Crystal	Space group	System	Functional	Remark	Result
CoZnSn	-	(100) surface slab, around 10 Å in thickness, indices relative to the ordered structure's axes, outermost Co exchanged for Mn	PBEsol+DMFT	-	largest persistent d-electron local moment in the paramagnet 3.190 μ_B; largest instantaneous d-electron local moment 3.380 μ_B
FeCl₃	P1	Sn at the Fe position (site 1 of 2), 1/8 substitution	r2SCAN+D3(BJ)	-	total magnetic moment per cell 4 μ_B; max. atomic spin moment m_s 3.844 μ_B
Fr₃LuF₆	I4/m	neutral F vacancy defect (6-fold site), 30-site supercell	PBEsol	doubtful	total magnetic moment per cell 0.111 μ_B; max. atomic spin moment m_s 0.003 μ_B
Mo₂S₂SeTe	C2/m	two-dimensional structure, 3 monolayers	r2SCAN+D3(BJ)	-	cleaving energy 0.45 J/m^2
BiTaO4	P-1	Cr substituting for Bi (site 1 of 2), 1 in 4	r2SCAN	doubtful: differences from other cells or methods may come from unequal k-meshes, smearings or other settings	max. atomic spin moment m_s 2.583 μ_B
CaOBr	-	Cl at the Br position in a sheet, 1/8 substitution	r2SCAN	doubtful	E_vac − E_CBM 4.32 eV
Tl₂HgSe₂	Pbam	-	PBEsol	-	K_0 19 GPa
RaCoO6At	P312	neutral Cu interstitial, 27-atom cell, from the pure elements	r2SCAN	doubtful	formation enthalpy 2.21 eV
Li₂PtH₆	Fm-3m	Cr at the Pt position, 1/8 substitution	r2SCAN	doubtful: the moment doesn't fit the electron count, so bands are partly filled on this k-mesh	total magnetic moment per cell 2.994 μ_B; max. atomic spin moment m_s 1.879 μ_B
spinel Mg₂VO₄	-	Pt at the Mg position, 1/8 substitution	M06-SX	-	total magnetic moment per cell 4 μ_B; max. atomic spin moment m_s 1.010 μ_B
Ca₂La₃Sn₃	P6₃/mcm	neutral La vacancy defect, 32-atom supercell, elemental reference states	r2SCAN	-	formation enthalpy 2.50 eV
Mg2ScSn	P4/mmm	Bi substituting for Sn, 1 in 8	PET-OMAD-S (machine-learned potential)	-	substitution energy 0.26 eV